First-principles data

With r2SCAN+rVV10, we obtain for the reaction HfCl4 → HfCl3* + Cl* at a full inhibitor layer of phenylphosphonic acid (bound by PhPO3H2 → PC6H6O3* + ½ H2; 2.0 per nm²), less one molecule per cell, on bare W(110) (1.48 nm² cell) (remark: other bonds change too) a net Bader charge of the reacting W atom at the TS of 0.21 e, a net Bader charge of the reacting Hf atom at the TS of 1.98 e and a net Bader charge of the reacting Cl atom at the TS of -0.67 e.